DFT results

With DFT (PBEsol), we obtain for TaPt₂ (Fd3̄m) (in the TaCo₂ lattice) a Poisson's ratio (Hill average) of 0.330, a longitudinal speed of sound in a polycrystal of 7.334 km/s, a transverse speed of sound in a polycrystal of 3.694 km/s and an elastic Debye temperature of 535.8 K.